Calculated properties

Crystal & Space group & Theory & Enthalpy of mixing ΔH_mix from the C2/m end members Ba3Zn2Sb4 and Ba3Cd2Sb4 [meV/atom] \\
\hline
Ba3ZnCdSb4 (barium zinc cadmium antimonide) & #8 & r2SCAN+D4+SOC & 6.160 \\